DFT results

With HSE, we obtain for the (1 0 0) surface plane of zircon gadolinium vanadate (10.8 Å thick film) a calculated E_gap of 4.24 eV.